Computed values

Crystal; Space group; System; Functional; Remark; Result; expt.
Ti2CN; P4/mmm; neutral N-on-C antisite defect, 32-atom simulation cell, with respect to the elemental phases; PET-OMat-S (machine-learned potential); -; energy of formation -1.7 eV; -
ordered WSe0.5Te1.5; Pm; -; r²SCAN+D3(BJ); -; mean density of states in a window of roughly ±0.4 eV centred on E_F 0.226 states/eV per atom; -
HfTiC2; R-3m; (10-10) surface, 5.5 Å film; PET-MAD-S 1.6 (machine-learned potential); -; surface energy σ 4.1 J/m^2; -
BiSbSTe2; -; Te-site As (next to 3 Sb) in a sheet, with 25% arsenic; GGA-PBE; doubtful: the k-mesh, or the interpolation on it, may be too coarse; work function Φ 5.0 eV; -
Ge4S2SeTe; Pm; sheet, 1 layer; rev-vdW-DF2; -; calculated electronic band gap 0.5 eV; -
β-trisilicon tetranitride; -; Si-site Sb, 1/12 substitution; PET-OMat-S (machine-learned potential); -; ΔE_sub 6.4 eV; -
MoSi; P2_13; (001) surface, 9.7-Å-thick slab; GGA-PBEsol; -; mean density of states in a window of roughly ±0.2 eV centred on E_F 0.719 states/eV per atom; -
Na2ZnSe2; Ibam; N substituting for Se, 25% N; HSE06@PBE; -; "calculated energy separation between the highest filled and lowest empty states 1.233 eV; net magnetic moment of the simulation cell (spin only) 1 Bohr magnetons; maximum site-projected spin moment 0.263 Bohr magnetons"; -
Zr2CN; P4/mmm; -; GGA-PBEsol; -; mean density of states in a window of roughly ±0.4 eV centred on E_F 0.264 states/eV per atom; -
YSc4In2N7; Cm; -; GGA-PBE; -; "calculated maximum gap around the Fermi energy 0.832 eV; calculated energy separation between the highest filled and lowest empty states 0.832 eV"; -
1T-platinum ditelluride; -; neutral O interstitial defect, 27-atom simulation cell, Pt-rich chemical potentials; MACE-MPA-0 (machine-learned potential); doubtful: it includes the strain energy of another functional's geometry; energy of formation 0.2 eV; -
wurtzite BP; P63mc; neutral P interstitial, 36-atom cell; GGA-PBE; -; calculated energy separation between the highest filled and lowest empty states 0.000 eV; -
Pt4S3Se5; P3m1; neutral Se vacancy (site 2 of 5), 36-atom cell; PBE+D3(BJ); -; mean density of states in a window of roughly ±0.4 eV centred on E_F 0.250 states/eV per atom; -
cotunnite-type calcium dihydride; -; neutral O interstitial defect, 48-atom host supercell; HSE06@PBE; -; "calculated maximum gap around the Fermi energy 4.311 eV; calculated energy separation between the highest filled and lowest empty states 4.311 eV"; -
ordered GaHf0.5Zr0.5P2F; Imm2; -; r²SCAN+D3(BJ); -; atomic volume 19 Å³ per atom; -
ordered Sn0.5Si0.125Ge0.375; Pm; neutral Sn-site vacancy (site 1 of 4), 32-atom host supercell; GGA-PBE; -; mean density of states in a window of roughly ±0.4 eV centred on E_F 0.284 states/eV per atom; -
Ni3Al4; C2/m; (001) surface, 4.5-Å-thick slab; GGA-PBEsol; doubtful; mean density of states in a window of roughly ±0.2 eV centred on E_F 0.602 states/eV per atom; -
FePd; R-3m; (11-20) surface, 5.3 Å film; GGA-PBE; -; work function Φ 4.2 eV; -
Ca3Ag3P2As; P3; neutral Ag interstitial, 27-atom cell, from the pure elements; LDA; doubtful: it includes the strain energy of another functional's geometry; energy of formation 3.2 eV; -
ordered Ga0.5Al0.5As; Cm; As-site Si (site 2 of 6), with 5.56% silicon; GGA-PBE; -; "unit-cell edge length a 17.67 Å; b-axis length 4.068 Å; lattice constant c 8.137 Å; average of the 4 shortest interatomic distances from the doping site 2.424 Å; relative variation of the volume per atom -0.177 %"; -
ordered Sn0.25Si1.25Ge0.5C; P3m1; neutral Ge-site vacancy (3-fold site), 48-atom simulation cell, with respect to the elemental phases; GGA-PBE; doubtful; energy of formation -1.8 eV; -
2H-stannic sulfide; P-3m1; -; HSE06@PBE; -; calculated smallest valence-to-conduction band gap at the same k-point 2.595 eV; smallest direct gap = 2.88 eV (CdI2 type (C6), direct transition, optical absorption)
ordered Si0.5Sn0.25Ge0.25; P31m; -; r²SCAN; -; "G_H 50.64 GPa; VRH Young's modulus 123.3 GPa; C11 149.2 GPa; C12 40.91 GPa; C13 26.20 GPa; C33 170.8 GPa"; -
Sn3SeTe2; P-3m1; (10-10) surface, 15.1 Å film; GGA-PBEsol; doubtful: the gap is so narrow that the bands may be crossed or inverted; calculated electronic band gap 0.1 eV; -